Simulation summary

[PBEsol] Co2Pd3Ni3 (Cm), neutral point defect Ni_Pd (next to 4 Co, 5 Ni and 3 Pd), calculated in a cell of 24 atoms: density of states within about 0.4 eV of the Fermi level = 1.274 states/eV per atom, spin polarisation near the Fermi level = -64.76 %, net spin moment of the cell = 19.96 μB, largest spin moment on one atom = 1.869 μB
[MS-B86bl] TiNi5Si (P4/mmm): density of states within about 0.4 eV of the Fermi level = 0.350 states/eV per atom
[PBEsol] Fe2PtPdSi2 (P4mm), point defect Os_Fe, 1 of 8 replaced: density of states within about 0.4 eV of the Fermi level = 0.655 states/eV per atom, spin polarisation near the Fermi level = -57.37 %, net spin moment of the cell = 13.39 μB, largest spin moment on one atom = 1.904 μB
[r²SCAN] Ge3C2 (I-4m2), point defect In_Ge (site 1 of 4), 16.7% In doping: density of states within about 0.4 eV of the Fermi level = 0.156 states/eV per atom
[r²SCAN] Y4As3Te (P63/mmc), point defect Se_Te, 1 of 6 replaced: density of states within about 0.4 eV of the Fermi level = 0.247 states/eV per atom
[HSE06] CaIrFeGe2 (I-4m2), point defect Zn_Fe, 1 of 5 replaced: density of states within about 0.4 eV of the Fermi level = 0.321 states/eV per atom, spin polarisation near the Fermi level = 15.78 %, net spin moment of the cell = 12.27 μB, largest spin moment on one atom = 3.184 μB
[LDA (VWN)] Ir2Si (Fm-3m): density of states within about 0.4 eV of the Fermi level = 0.799 states/eV per atom
[r2SCAN+SOC] Pt2AuCu (P63/mmc), point defect Zn_Cu, 12.5% Zn doping: density of states within about 0.4 eV of the Fermi level = 0.530 states/eV per atom
[HSE06] Ta3Ru2Al (P4/mmm), neutral point defect Va_Al, calculated in a cell of 24 atoms: density of states within about 0.4 eV of the Fermi level = 0.412 states/eV per atom
[LDA] NiIn3 (P42/mnm): density of states within about 0.4 eV of the Fermi level = 0.493 states/eV per atom
[r2SCAN+rVV10] TaZn7 (Fm-3m): density of states within about 0.4 eV of the Fermi level = 0.291 states/eV per atom
[LDA] MoNi9Al2 (P4/mmm), point defect Mn_Ni (site 4 of 4), 11.1% Mn doping: density of states within about 0.4 eV of the Fermi level = 0.793 states/eV per atom, spin polarisation near the Fermi level = -20.57 %, net spin moment of the cell = 2.449 μB, largest spin moment on one atom = 2.384 μB
[r²SCAN] Hf2ZrC2 (R-3m), Sc substituting for Zr, 1 in 7: density of states within about 0.4 eV of the Fermi level = 0.465 states/eV per atom
[HSE06] Y6Pt13Ga4 (Im-3m), point defect Au_Pt (next to 6 Y), 1 of 26 replaced: density of states within about 0.4 eV of the Fermi level = 0.299 states/eV per atom
[rVV10] NbWSe2Te2 (Cm), point defect Bi_Se (site 1 of 4), 12.5% Bi doping (remark: doubtful: the cells may differ in a second way, such as a distortion that only some of them made, so their differences needn't come from the stated change): density of states within about 0.4 eV of the Fermi level = 0.589 states/eV per atom
[HSE06] TaNi3 (P63/mmc): density of states within about 0.4 eV of the Fermi level = 0.310 states/eV per atom